{"formula": "HgZnGaBi₂", "sg": "P2/m, no. 10", "xc": "r²SCAN", "density of states N(E) averaged over approximately EF ± 0.2 eV [states/eV per atom]": 0.419}